| compound | space group | system | theory | remark | relative total energy (I-43d phase taken as zero) [meV atom⁻¹] |
|---|---|---|---|---|---|
| beta-Si3N4 | P63/m | started as P63/m | PBE+D3(BJ) | - | -58.03 |
| phenacite-type germanium nitride | - | - | r²SCAN | doubtful: it includes the strain energy of another functional's geometry | -53.53 |